Computed values

Task: estimate the HSE result for CsRbSr2Cl6 (space group Cmmm).
Answer: computed band gap 6.37 eV

Q: What does r2SCAN+SOC give for the (11-20) surface of Ba2PI (space group R-3m) (11.7 Å film) (remark: doubtful: it includes the strain energy of another functional's geometry)?
A: The surface energy γ is 0.57 J/m^2.

Task: estimate the r²SCAN result for Al27Cu2Ni16 (space group Cm) (middle pair).
Answer: shortest Cu–Cu distance 4.011 angstrom

Task: estimate the BEEF-vdW result for the (101) surface of Sr2YCu3O6 (space group P4/mmm) (3.6 Å film).
Answer: D(E) averaged from about 0.2 eV below to about 0.2 eV above E_F 1.273 states/eV per atom

Q: What does HSE give for the (100) surface of HfGeO4 (space group P-421m) (11.6 Å film)?
A: The avg. NN distance r_NN is 1.853 angstrom, the slab thickness between the outermost nuclei is 11.26 angstrom and the smallest interatomic separation is 1.724 angstrom.

Task: estimate the vdW-DF-C09 result for the (110) facet of ReGaSi (space group P4/nmm) (film thickness 9.0 Å) (remark: doubtful).
Answer: vacuum work function 4.39 eV

Task: estimate the r²SCAN result for Al substituting for Pb (Al_Pb) (next to 2 Se and 4 Te) in Pb3CdSeTe3 (space group Amm2) (substituted fraction x = 1/12).
Answer: cell parameter a 4.370 angstrom, unit-cell parameter b 8.903 angstrom, unit-cell parameter c 13.06 angstrom, average of the 6 shortest interatomic distances from the doping site 2.895 angstrom and relative change in volume per atom -1.531 %

Task: estimate the r²SCAN result for vanadium substituting for Ti (site 2 of 3) in Ti5Pd (space group Cmmm) (substituted fraction x = 1/20).
Answer: energy of substitution 0.14 eV

Task: estimate the GGA-PBEsol result for D019 MoCo3.
Answer: net spin magnetic moment per cell 4.646 Bohr magnetons and highest spin magnetic moment among all atomic sites 0.321 Bohr magnetons

Task: estimate the BEEF-vdW result for a neutral Sc vacancy (V_Sc) (8-fold site) in Sc4Pt2PdAg (space group R-3m) (32-atom host supercell, chemical potentials taken from the elemental phases) (remark: doubtful: it includes the strain energy of another functional's geometry).
Answer: defect formation enthalpy ΔH_f 1.77 eV

Q: What does r2SCAN+D3(BJ)+SOC give for TiPo (space group P6_3/mmc)?
A: The D(E) averaged from about 0.4 eV below to about 0.4 eV above E_F is 0.953 states/eV per atom.

Q: What does HSE give for Ac2SeTeH2 (space group P-3m1)?
A: The average volume per atom is 23.4 Å³/atom.

Task: estimate the r²SCAN result for the (11-20) facet of CdInSbS (space group R3m) (film thickness 4.4 Å).
Answer: electron affinity 3.29 eV

Q: What does HSEsol give for the (100) facet of YAuCuSi2 (space group I-4m2) (film thickness 10.1 Å) (remark: doubtful: it includes the strain energy of another functional's geometry)?
A: The surface energy γ is 1.68 J/m^2.

Q: What does r²SCAN give for La2YSc (space group R3m)?
A: The cell parameter a is 3.617 angstrom, the unit-cell parameter c is 34.71 angstrom, the theoretical density is 5.216 g/cm^3, the avg. NN distance r_NN is 3.493 angstrom and the smallest interatomic separation is 3.437 angstrom.

Q: What does GGA-PBEsol give for the (100) surface of Zr3Cr2N5 (space group C2/m) (4.4 Å film)?
A: The surface energy γ is 2.12 J/m^2.

Q: What does r²SCAN give for the neutral Bi self-interstitial (Bi_i) in La6P3As2Bi (space group C2/m) (supercell size: 36 atoms)?
A: The largest host-atom relaxation distance is 2.474 angstrom.

Task: estimate the HSE result for the (010) facet of Y6AsSe5 (space group C2/m) (film thickness 12.1 Å).
Answer: computed band gap 0.00 eV

Task: estimate the HSE result for a neutral O vacancy (V_O) (4-fold site) in BaH4O3 (space group Pmc2_1) (supercell size: 32 atoms).
Answer: computed maximum gap around the Fermi energy 6.243 eV and computed ε(lowest unoccupied) − ε(highest occupied) 6.243 eV

Task: estimate the r²SCAN result for Cu substituting for Ag (Cu_Ag) (3-fold site) in Ag4TeO4S (space group P2_13) (substituted fraction x = 1/16).
Answer: cell parameter a 8.691 angstrom, average of the 3 shortest interatomic distances from the doping site 2.107 angstrom and relative change in volume per atom -1.685 %

Task: estimate the r2SCAN+rVV10 result for RbTlI2 (space group R3m).
Answer: computed maximum gap around the Fermi energy 3.230 eV and computed ε(lowest unoccupied) − ε(highest occupied) 3.230 eV

Task: estimate the DFT-LDA result for the (0001) surface of In2Se (space group P63/mmc) (11.3 Å film).
Answer: vacuum work function 3.83 eV

Task: estimate the PET-OMAD-S (machine-learned potential) result for neutral Ir on the Zn site (Ir_Zn) (14-fold site) in Y5IrZn4 (space group P4/mmm) (40-atom host supercell, chemical potentials taken from the elemental phases).
Answer: defect formation enthalpy ΔH_f -0.99 eV

Q: What does PET-OMat-S (machine-learned potential) give for Sc substituting for Ti (Sc_Ti) in TiCo2Pt (space group P4_2/mmc) (substituted fraction x = 1/8)?
A: The energy of substitution is 0.36 eV.